First-principles data

## FeRhNi₆ (#187), neutral Ni-site vacancy (site 1 of 2), 24-atom supercell
HSE06 results
density of states within about 0.4 eV of the Fermi level: 0.306 states/eV per atom
spin polarisation near the Fermi level: -30.99 %
net spin moment of the cell: 27.59 μB
largest spin moment on one atom: 3.469 μB

## Rh₂PtCuAl₈ (#21), Pd replacing Cu, on 1 of 4 sublattice sites
r2SCAN+rVV10 results
density of states within about 0.4 eV of the Fermi level: 0.373 states/eV per atom